Crystal & Space group & System & Theory & Remark & log10 of the sulfur solubility (atoms per host atom) at 100 °C & log10 of the sulfur solubility (atoms per host atom) at 400 °C & log10 of the sulfur solubility (atoms per host atom) at 800 °C \\
\hline
cubic Ir & Fm$\bar{3}$m & S interstitial defect, under 1 bar each of H2S and H2, if no compound forms & r2SCAN+rVV10 on rescaled r2SCAN geometries & not checked against measurements; the small cell strains the interstitial, raising its energy & -73.0 & -41.9 & -27.3 \\
cubic Pd & Fm$\bar{3}$m & S interstitial defect, under 1 bar of S2, if no compound forms & RPBE on rescaled r2SCAN geometries & not checked against measurements; run without spin, though r2SCAN would give the crystal moments & -3.1 & -4.1 & -4.5 \\